orthorhombic Sr4AlTaO8 (101) in Cmmm, Sr4AlTaO8 termination above Sr4AlTaO8, from the bulk band edges; r²SCAN; electron affinity (EA) 0.58 eV
orthorhombic LaNiGa2 (001) in Cmmm, half a layer of La2Ga termination above Ni2Ga3; r²SCAN; direction-averaged surface stress (tensile positive) 1.2 N/m
tetragonal Ba3ZnON2 (100) in P4/mmm, half a layer of Ba2O termination above BaZnN2, from the bulk band edges; r²SCAN (remark: The ionisation energy lies outside the usual range, so it may be wrong); electron affinity (EA) 0.79 eV
BaYAgSe3 in Cmcm; r2SCAN+rVV10 with HSE06 band edges; p-type pinning level above the valence band edge -0.43 eV; depth of the n-type pinning level below EC 0.82 eV
Ca2ZnAsN in P21/m, (10-1) surface, ending in As over CaZn; r²SCAN; vertical relaxation of surface arsenic (negative towards the centre of the slab) -0.26 Å
tetragonal ZrGeO4 (110) in I4_1/amd, 2 O termination above ZrGe, from the bulk band edges; r²SCAN; ionization energy 8.38 eV
tetragonal CdZn4O5 in I-4m2, cadmium-site vacancy; r2SCAN with HSE06 band edges (remark: further charges may be stable); ε(2+/0) − Ev 0.46 eV; Ec − ε(2+/0) 1.43 eV; ε(−/2−) − Ev 1.11 eV; Ec − ε(−/2−) 0.78 eV
tetragonal BaMoO4, molybdenum-site vacancy; r2SCAN with HSE06 band edges; ε(2+/+) − Ev 1.42 eV; Ec − ε(2+/+) 4.16 eV; ε(+/0) − Ev 3.13 eV; Ec − ε(+/0) 2.46 eV; ε(0/−) − Ev 3.56 eV; Ec − ε(0/−) 2.03 eV